| compound | symmetry | case | functional | result |
|---|---|---|---|---|
| AuCsRbSb | P2_1/m, no. 11 | - | r²SCAN | lowest Γ-point phonon frequency excluding acoustic modes (imaginary reported as negative) 24.98 cm^-1 |
| BrF2Na | P6_3/mmc, no. 194 | under 12 GPa | GGA-PBEsol | mean atomic volume 14 Å3/atom |
| CuMoTi2 | Fm-3m, no. 225 | - | EAM (force field) | mean atomic volume 16 Å3/atom |
| Al7As5Sb2 | R3m | - | PET-OMat-S (machine-learned potential) | single-crystal elastic constant C44 31.44 GPa; νH 0.256; hardness (Vickers, empirical estimate) 5.310 GPa; longitudinal wave velocity of the polycrystalline aggregate 5.330 km/s; speed of sound (shear waves, polycrystal) 3.052 km/s; Debye temperature from elastic wave velocities 343.6 K |